First-principles data

Within PBEsol, NbTaV<sub>2</sub>O<sub>8</sub> (space group C222) is found to have a density of states within about 0.4 eV of the Fermi level of 0.521 states/eV per atom, a spin polarisation near the Fermi level of 89.52 %, a largest spin moment on one atom of 1.707 μB and an energy of mixing from VNbO4 and VTaO4 in the I-4m2 structure of 1.222 meV/atom.

Within r²SCAN, a neutral Pt interstitial in LaPt5 (space group P6/mmm) (36-atom cell) is found to have a density of states within about 0.4 eV of the Fermi level of 0.630 states/eV per atom.

Zr<sub>3</sub>WS<sub>2</sub>Se<sub>6</sub> (space group P3m1) was studied in rVV10, where its density of states within about 0.4 eV of the Fermi level equals 0.246 states/eV per atom.

Within r²SCAN, Al<sub>3</sub>Pd<sub>4</sub>Ge (space group R3) (remark: doubtful) is found to have a density of states within about 0.4 eV of the Fermi level of 0.209 states/eV per atom.